First-principles data

GGA-PBEsol gives TaMoSi<sub>2</sub>As<sub>2</sub> (P4mm, No. 99) an electronic DOS in a window of about ±0.2 eV centered on the Fermi energy of 0.398 states/eV per atom, a G<sub>Hill</sub> of 110.2 GPa, an aggregate Young's modulus Y (VRH) of 273.9 GPa, a second-order elastic constant C<sub>11</sub> of 279.1 GPa, a second-order elastic constant C<sub>12</sub> of 134.9 GPa and a second-order elastic constant C<sub>13</sub> of 108.1 GPa.

GGA-PBEsol predicts that magnesium orthosilicate (P-3m1, No. 164) (-1.2% [1-100] uniaxial strain) has a lowest zone-center optical phonon frequency (negative if imaginary) of 143.6 cm-1, a relative permittivity ε<sub>r</sub> (electronic contribution, averaged over directions) of 2.899 and a static refractive index n(0) averaged over directions of 1.703. As measured, unstrained Mg2SiO4 (forsterite) has a refractive index of 1.67 (at 589 nm, single value for birefringent crystal).

GGA-PBEsol gives ordered ZnS<sub>0.5</sub>Se<sub>0.5</sub> (P3m1, No. 156) (under an applied pressure of 2 GPa) (remark: without LO-TO splitting) a top zone-centre optical mode of 317 cm-1.

MACE-MPA-0 (machine-learned potential) gives Pb<sub>2</sub>Sn<sub>2</sub>HgS<sub>5</sub> (Cm, No. 8) (ε<sub>biax</sub> = +0.75% in the (010) plane) a total energy per atom referenced to zero strain of 0.671 meV per atom and a half-trace of the in-plane stress tensor (compression negative) of 0.535 GPa.

GGA-PBEsol gives AcZn2PN4 (I-42m) a formation energy of -0.74 eV per atom.

SevenNet-0 (machine-learned potential) gives TaCu3 (Pm-3m) a longitudinal sound velocity v<sub>l</sub> (polycrystalline) of 4.541 km s⁻¹, a transverse wave speed c<sub>T</sub> in a polycrystalline solid of 2.056 km s⁻¹ and a θ<sub>D</sub>^el of 292.9 K.

GGA-PBEsol predicts that orthorhombic SmNi2P2 (Fmmm) (+2% biaxial strain in the (001) plane) has a volume of 14.4 Å^3/atom.

HSE predicts that SrCu<sub>3</sub>Ag<sub>2</sub> (Imm2, No. 44) has an electronic DOS in a window of about ±0.4 eV centered on the Fermi energy of 0.340 states/eV per atom, a highest phonon frequency at q = 0 for the cell used in the calculation of 216.5 cm-1 and a mixing energy relative to SrAg<sub>5</sub> and SrCu<sub>5</sub> in the F-43m structure of 42.46 meV per atom.